DFT results

Within harmonic transition-state theory on optB88-vdW//rev-vdW-DF2, (CH3)2NNH2* dissociation into N(CH3)2* and NH2* on Mo(110) with 1.8 preadsorbed CH2CHCHCH2 per nm² (1.12 nm² cell) (remark: the same calculation in rev-vdW-DF2 missed its lab check on clean surfaces' barriers; the layer has a lower arrangement that the search missed; any barrier to entering the layer is left out; may be too fast, as any rise to the separated fragments isn't counted) is found to have a log10 of the reaction probability per collision from the gas (300 °C, if the layer doesn't block it) of 0.0. Within harmonic transition-state theory on r2SCAN+rVV10//rev-vdW-DF2, the reaction Ru(CH2CHCH2)2(cod)* → Ru(CH2CHCH2)(cod)* + CH2CHCH2* on Ru(0001) precovered with 10.1 H per nm² (1.59 nm² cell, cod: 1,5-cyclooctadiene) (remark: the same calculation in rev-vdW-DF2 missed its lab check on clean surfaces' barriers; the search may have missed a lower arrangement of the layer; any barrier to entering the layer is left out; may be too fast, as any rise to the separated fragments isn't counted) is found to have a log10 of the reaction probability per collision from the gas (300 °C, if the layer doesn't block it) of 0.0.